1. adsorbed NH3 on Mo(110) with preadsorbed (CH3)3CN at 1.7 per nm², 1.75 nm² cell: rev-vdW-DF2 q_ads (Bader) 0.04 e, work-function difference between the surface with and without the adsorbate -0.30 eV, highest unscaled harmonic adsorbate frequency ω_max 3428 cm^-1
2. atomic zirconium overlayer on ZrSi2(021) (Si termination, c < a < b), 0.92 nm² cell: optB88-vdW//rev-vdW-DF2 (remark: not checked against measurements; lies above a mixture of thinner and denser layers in rev-vdW-DF2) ΔEf per adsorbate at 3.3 nm^-2 vs. Zr(s), mean -0.10 eV, ΔEf per adsorbate at 5.5 nm^-2 vs. Zr(s), mean -0.04 eV, ΔEf per adsorbate at 6.6 nm^-2 vs. Zr(s), mean -0.07 eV, ΔEf per adsorbate at 8.7 nm^-2 vs. Zr(s), mean -0.15 eV, ΔEf per adsorbate at 10.9 nm^-2 vs. Zr(s), mean -0.10 eV
3. an antiparallel bilayer of WS2 sliding from AbA BaB to AbA CbC stacking, sites lettered from the bottom, anions in capitals: r2SCAN+rVV10 cell parameter a (kept at the isolated-layer value) 3.173 angstrom
4. gaseous AlCl2(OMe): PBE0-D3(BJ) d(Al-Cl), centre to ligand 2.079 angstrom, d(Al-O), centre to ligand 1.665 angstrom, intrinsic atomic orbital partial charge on the central aluminum 1.20 e, q_Bader(Al), central atom 2.45 e
5. SiH2Br2 on the Si-terminated (10-12) surface of TaSi2: optB88-vdW//rev-vdW-DF2 (remark: the same calculation in rev-vdW-DF2 missed its lab check; some starts fell apart, so it may be short-lived) E_ads (negative if bound) -0.83 eV, ΔE_form with HBr, SiH4 and H2 gases as the energy reference -2.40 eV
6. Ru(C2H4)Cl(CO)3* → RuCl(CO)3* + C2H4* on Al-terminated RuAl(100): harmonic transition-state theory on rev-vdW-DF2 (remark: this method missed its lab check on barriers; further bonds break past the saddle) log10(k1/s⁻¹), forward step, T = 200 °C 7.3, log10(k1/s⁻¹), forward step, T = 300 °C 8.5, log10(k1/s⁻¹), forward step, T = 400 °C 9.4, log10 of the reverse rate constant in s⁻¹ at 300 °C, per site at unit coverages 1.1
7. N on O's site in amorphous In-Ga oxide (In:Ga = 1:1), at an O site originally bonded to Ga at 1.88 Å, Ga at 1.93 Å, In at 2.17 Å: r2SCAN (remark: a learned potential made the glass; not checked against measurements, and a related check on crystals missed; one site in one model) reaction energy ΔE for V_O (charge 0) + ½N2 → filled site (charge -1) with EF at the conduction band minimum (negative if favourable) 0.29 eV, reaction energy ΔE for V_O (charge +2) + ½N2 → filled site (charge -1) with EF at the conduction band minimum (negative if favourable) 1.42 eV
8. the intermediate in the aqueous cleavage of the Si-N bond of Si(OH)3-N(CH3)2 (a cluster model of SiCN) by water, 3 further explicit waters, in pure water, associative path; at this point: adduct: B3LYP-D4/C-PCM internuclear distance of the scissile Si–N bond to the leaving group 2.021 angstrom
9. pair of neutral Sr and I atoms in vacuum, lowest electronic state found: scalar-relativistic r2SCAN energy of the highest occupied orbital at an internuclear distance of 1.4 Å -2.52 eV, energy of the highest occupied orbital at an internuclear distance of 1.5 Å -3.13 eV, energy of the highest occupied orbital at an internuclear distance of 1.6 Å -3.21 eV, energy of the highest occupied orbital at an internuclear distance of 1.8 Å -3.12 eV, energy of the highest occupied orbital at an internuclear distance of 2 Å -3.06 eV, energy of the highest occupied orbital at an internuclear distance of 2.2 Å -3.15 eV
10. a-InGaZnO4, O atom (bonded to 1 In, 1 Ga and 1 Zn; 3.20 Å from the defect) at an O vacancy holding one H (charge +1; as H on metal; the missing O was bonded to 2 Ga and 1 Zn; nearest metals Ga at 1.8 Å, Zn at 2.0 Å, Ga at 2.8 Å, Zn at 3.2 Å and In at 3.3 Å): r2SCAN (remark: such values missed their lab check; a learned potential made the glass) ¹⁷O quadrupole coupling constant (C_Q) 4.35 MHz, η (EFG) 0.72
11. methylated a-SiO2 (SiOCH model) with 2.8 Si-CH3 and 1.4 OH per nm², isopropoxodimethylaluminium adsorbed, 1.45 nm² cell, gas at 10 Pa: transition-state theory on rev-vdW-DF2//r2SCAN+rVV10 (remark: not checked against measurements; one patch of a glass that a learned potential made; the slab may have a lower form) log10 of the equilibrium site occupancy (fraction of sites) by the intact molecule at 250 °C, neglecting reactions -9.3
12. theta-Al2O3 (C2/m), nearest-neighbor v(O)–v(Al) pair, charge +1, spin 1, on the Al site with 4 O at a mean 1.77 Å and the O site with 3 Al at a mean 1.83 Å, about C1 symmetry, nucleus: Al with 6 O at 1.82 to 1.95 Å, part of the defect, 3.57 Å from the atom with the most spin: r2SCAN on HSE06 geometries aluminum-27 nuclear quadrupole coupling eQV_zz/h 5.77 MHz, site spin magnetisation (Voronoi-cell integration) -0.008 electrons